{"formula": "disordered RuO2 layer on Ru(0001), with 3.8 OH per nm² (a model of ruthenium's native oxide)", "case": "reaction Ru(tmm)(CO)3 → Ru(tmm)(CO)2* + CO (Ru(tmm)(CO)3 = tricarbonyl(trimethylenemethane)ruthenium) at a full inhibitor layer of pyridine (bound by pyridine → pyridine*; 1.9 per nm²), 1.57 nm² cell, gas at 10 Pa", "xc": "transition-state theory on optB88-vdW//r2SCAN+rVV10", "remark": "not checked against measurements; from a constrained structure, not a true saddle; its electronic state is in doubt; one patch of a glass that a learned potential made; the reference layer relaxed to a lower form; the true top may be higher; with estimated vibrations", "Arrhenius activation energy referenced to the adsorbed state at 250 °C [eV]": 1.54, "common logarithm of the forward reaction rate coefficient (per second, from the adsorbed state) at 250 °C": -2.0, "log10 of the reaction probability at 250 °C": -9.1}
{"formula": "AlN(0001) with 0.75 ML NH2 and 0.25 ML NH3 on the surface Al atoms, after the reaction N-H* + MoOF4 → N-MoOF3* + HF", "case": "H2 adsorbed, 1.00 nm² cell", "xc": "r2SCAN+rVV10", "remark": "the polar slab has an unscreened field; the precursor's own reaction is doubtful; the reference surface relaxed to a lower form", "adsorption-induced change in cell dipole moment, positive with the positive end outward [e Å]": 0.07, "zero-point correction to the adsorption energy, ΔE_ZPE [eV]": 0.07, "harmonic adsorption entropy at 250 °C and 1 bar [J/(mol K)]": -74}
{"formula": "amorphous Si3N4 with 4.3 NH2 and 4.3 NH per nm², carrying the product of CoCp(CO)2 → Co(C5H5)(CO)* + CO", "case": "reaction Co(C5H5)(CO)* + H2 → Co(C5H5)(CO)(H2) (which leaves the surface, with the co-reactant's H-H bond parted), 1.16 nm² cell", "xc": "rev-vdW-DF2//r2SCAN+rVV10", "remark": "not checked against measurements; a structure isn't fully relaxed; its edge-sharing tetrahedra may be unusually reactive; one patch of a glass that a learned potential made; the precursor's own reaction is doubtful; the slab has a lower form", "final-state energy with products adsorbed, relative to reactants at infinite separation [eV]": -0.14, "overall reaction energy, separated reactants to separated products [eV]": 0.34, "desorption energy of the gaseous by-product [eV]": 0.48}
{"formula": "OH-terminated amorphous HfO2 (6.7 OH nm⁻²)", "case": "reaction O-[C6H15Si]* + HfCl4 → O-HfCl3* + [C6H15Si]Cl at a full inhibitor layer of butyl(dimethylamino)dimethylsilane (bound by SiMe2(nBu)(NMe2) + H* → SiC6H15* + C2H7N; 2.5 per nm²), 1.19 nm² cell", "xc": "r2SCAN+rVV10", "remark": "one patch of a glass that a learned potential made", "d(Si–Cl) of the reacting pair at the TS [Å]": 2.47, "d(Hf–O) of the reacting pair at the TS [Å]": 1.97, "d(Si–O) of the reacting pair at the TS [Å]": 2.07, "d(Hf–Cl) of the reacting pair at the TS [Å]": 2.49}
{"formula": "pristine W(110)", "case": "reaction HfCp(NMe2)3 → C11H22HfN3* + H* (by C-H scission; HfCp(NMe2)3 = (cyclopentadienyl)tris(dimethylamido)hafnium) at a full inhibitor layer of aniline (bound by aniline → C6H6N* + ½ H2; 2.7 per nm²), 1.48 nm² cell, gas at 10 Pa", "xc": "transition-state theory on rev-vdW-DF2//r2SCAN+rVV10", "remark": "not checked against measurements; a product has no bond to the surface, and might desorb; assumes that the H is carried off; with estimated vibrations", "log10 of the net turnover frequency in s⁻¹ at 150 °C, neglecting competing reactions": -11.4, "log10 of the net turnover frequency in s⁻¹ at 250 °C, neglecting competing reactions": -10.6, "log10 of the net turnover frequency in s⁻¹ at 350 °C, neglecting competing reactions": -10.0}
{"formula": "H(1 ML, fcc hollows)/Ru(0001) vs. amorphous SiO2 with 4.1 OH nm⁻²", "case": "initial uptake of methoxo(methyl)bis(methylcyclopentadienyl)hafnium with no inhibitor, precursor at 10 Pa", "xc": "transition-state theory on rev-vdW-DF2//r2SCAN+rVV10 (no better than guessing on published processes)", "remark": "this method missed its lab check on sticking probabilities; first steps on ideal surfaces, not a film's selectivity; one patch of a glass that a learned potential made; the limits are for a further step that takes 1 s or no time; the reference surface relaxed to a lower form; the slab has a lower form; this approach missed its lab check on selectivity; uptake on H-covered Ru may be too high", "lower-bound estimate of lg[R(H-covered Ru)/R(SiO2)], T = 150 °C": -15.4, "lower-bound estimate of lg[R(H-covered Ru)/R(SiO2)], T = 250 °C": -12.7, "lower-bound estimate of lg[R(H-covered Ru)/R(SiO2)], T = 350 °C": -10.4, "upper limit of log10 of the uptake rate on H-precovered Ru divided by that on SiO2 at 150 °C": -8.1, "upper limit of log10 of the uptake rate on H-precovered Ru divided by that on SiO2 at 250 °C": -6.8, "upper limit of log10 of the uptake rate on H-precovered Ru divided by that on SiO2 at 350 °C": -5.5}
{"formula": "pristine Ru(0001)", "case": "tris(dimethylamino)silane adsorbed on a full inhibitor layer of butanethiol (bound by BuSH → C4H9S* + ½ H2; 5.7 per nm²), 1.57 nm² cell", "xc": "rev-vdW-DF2//r2SCAN+rVV10", "remark": "not checked against measurements", "molecular adsorption energy (negative if bound) [eV]": -0.46}
{"formula": "Cu2O(100) with 5.6 bridging OH per nm² (a model of copper's native oxide), carrying the product of O-H* + CoCp2 → O-Co(C5H5)* + CpH", "case": "H2 adsorbed, 1.43 nm² cell", "xc": "HSE06-D3(BJ)//r2SCAN+rVV10", "remark": "not checked against measurements; a bond of the adsorbed molecule is much longer than in the gas; the precursor's own reaction is doubtful", "molecular adsorption energy (negative if bound) [eV]": 0.40}
{"formula": "hydroxylated wurtzite ZnO(0001), with 5.6 bridging OH per nm²", "case": "reaction O-H* + Ru(EtCp)2 → O-Ru(EtCp)* + EtCpH (Ru(EtCp)2 = bis(ethylcyclopentadienyl)ruthenium) at a full inhibitor layer of (dimethylamino)trimethylsilane (bound by SiMe3(NMe2) + H* → SiC3H9* + C2H7N; 2.8 per nm²), less one molecule per cell,, 1.44 nm² cell", "xc": "HSE06-D3(BJ)//r2SCAN+rVV10", "remark": "not checked against measurements; an unconfirmed saddle; the polar slab has an unscreened field", "TS energy relative to separated reactants [eV]": 1.69, "activation barrier from the adsorbed state [eV]": 2.77, "inhibitor-induced shift in transition-state energy (inhibited minus uninhibited surface, each at its best site) [eV]": 0.71}
{"formula": "bare cubic TaN(100), distorted", "case": "inhibitor layer of pyridine (bound by pyridine → C5H4N* + ½ H2), 1.54 nm² cell", "xc": "optB88-vdW//r2SCAN+rVV10", "remark": "r2SCAN+rVV10 missed its lab check on layers' densities and losses; its electronic state is in doubt; r2SCAN+rVV10's magnetism here may be an artefact", "reaction energy per added molecule from 0 to 0.6 per nm² [eV]": -1.91}
{"formula": "bare Cu(111)", "case": "reaction Cu-[C4H11Si]* + HfCl4 → Cu-HfCl3* + [C4H11Si]Cl at a full inhibitor layer of butylsilane (bound by SiH3(nBu) → SiC4H11* + ½ H2; 6.1 per nm²), less one molecule per cell,, 1.48 nm² cell, gas at 10 Pa", "xc": "transition-state theory on rev-vdW-DF2//r2SCAN+rVV10", "remark": "not checked against measurements; from a constrained structure, not a true saddle; with estimated vibrations", "Arrhenius activation energy referenced to the adsorbed state at 250 °C [eV]": 2.34, "common logarithm of the forward reaction rate coefficient (per second, from the adsorbed state) at 250 °C": -9.8, "log10 of the back-reaction rate constant in s⁻¹ at 250 °C": 9.7, "log10 of the reaction probability at 250 °C": -23.5}
{"formula": "amorphous WO3 with 4.1 OH per nm² (a model of tungsten's native oxide)", "case": "reaction Mo(cht)(CO)3 → C10H7MoO3* + H* (by C-H scission; Mo(cht)(CO)3 = tricarbonyl(cycloheptatriene)molybdenum), 1.46 nm² cell", "xc": "HSE06-D3(BJ)//r2SCAN+rVV10", "remark": "r2SCAN+rVV10 missed its lab check on barriers; a higher saddle may lie on the way; an unconfirmed saddle; one patch of a glass that a learned potential made", "activation barrier from the adsorbed state [eV]": 2.02, "TS energy relative to separated reactants [eV]": 1.18}
{"formula": "bare NiSi(010), in the setting Pnma, whose b is the shortest axis", "case": "reaction Hf(NMe2)4 → C8H23HfN4* + H* (by C-H scission; Hf(NMe2)4 = tetrakis(dimethylamido)hafnium) at a full inhibitor layer of butanethiol (bound by BuSH → C4H9S* + H*; 4.4 per nm²), 1.13 nm² cell, gas at 10 Pa", "xc": "transition-state theory on optB88-vdW//r2SCAN+rVV10", "remark": "not checked against measurements; a product has no bond to the surface, and might desorb; assumes that the H is carried off; crowded by its periodic images; the slab has a lower form; with estimated vibrations", "log10 of the net turnover frequency in s⁻¹ at 150 °C, neglecting competing reactions": -27.4, "log10 of the net turnover frequency in s⁻¹ at 250 °C, neglecting competing reactions": -23.8, "log10 of the net turnover frequency in s⁻¹ at 350 °C, neglecting competing reactions": -21.2}
{"formula": "hydroxyl-covered hexagonal La2O3(0001) (OH coverage 10.0 nm⁻²)", "case": "reaction [C4H9S]* + Ru(EtCp)2 → EtCp* + [C4H9S]Ru(EtCp) (Ru(EtCp)2 = bis(ethylcyclopentadienyl)ruthenium) at a full inhibitor layer of butanethiol (bound by BuSH + OH* → C4H9S* + H2O; 5.8 per nm²), less one molecule per cell,, 1.20 nm² cell", "xc": "optB88-vdW//r2SCAN+rVV10", "remark": "not checked against measurements; from a constrained structure, not a true saddle; other bonds change too; the slab has a lower form; the surface has many forms, and lower ones may exist", "TS energy relative to separated reactants [eV]": 5.38, "activation barrier from the adsorbed state [eV]": 6.46}
{"formula": "amorphous MoO3 with 4.1 OH/nm² (model of the native oxide on Mo)", "case": "reaction O-H* + HfCl4 → O-HfCl3* + HCl at a full inhibitor layer of bis(dimethylamino)dimethylsilane (bound by SiMe2(NMe2)2 + H* → SiC4H12N* + C2H7N; 2.0 per nm²), 1.46 nm² cell, gas at 10 Pa", "xc": "transition-state theory on HSE06-D3(BJ)//r2SCAN+rVV10", "remark": "not checked against measurements; from a constrained structure, not a true saddle; one patch of a glass that a learned potential made; the products lie above the transition state; the separated products may be too high; the top may be a constrained point on the way into the layer; with estimated vibrations", "log10 of the net turnover frequency in s⁻¹ at 150 °C, neglecting competing reactions": 4.1, "log10 of the net turnover frequency in s⁻¹ at 250 °C, neglecting competing reactions": 4.1, "log10 of the net turnover frequency in s⁻¹ at 350 °C, neglecting competing reactions": 3.9}
{"formula": "bare Mo(110)", "case": "reaction Mo(CO)6 → Mo(CO)6* (between the inhibitors) at a full inhibitor layer of iodoethane (bound by EtI → C2H5* + I*; 2.6 per nm²), less one molecule per cell,, 1.54 nm² cell, gas at 10 Pa", "xc": "transition-state theory on rev-vdW-DF2//r2SCAN+rVV10", "remark": "not checked against measurements; from a constrained structure, not a true saddle; the inhibitors move aside, over an unknown barrier; the top is only an upper limit; the top may be a constrained point on the way into the layer; with estimated vibrations", "log10 of the back-reaction rate constant in s⁻¹ at 250 °C": -14.5, "log10 of the reaction probability at 250 °C": 0.0}